Computed values

PdPtSi2 (P2_1/m), (011)-oriented surface by RPBE (remark: on (011), next to Si) => energy of H2's fragments side by side in RPBE -1.17 eV
Ir2CuB (Cmcm), (100) surface by DFT (r2SCAN) => work function 5.03 eV
Ag4AuRu3(SO4)8 (C2/m) by DFT (r2SCAN) (remark: the magnetic order is undecided) => largest atomic moment 0.81 μB, magnetisation 0.06 T, lead of parallel spins over the best other order 0.0 meV per magnetic atom
Cu2MgSiTeSe3 (Cm) by hybrid DFT (HSE06) => theoretical least direct gap 1.79 eV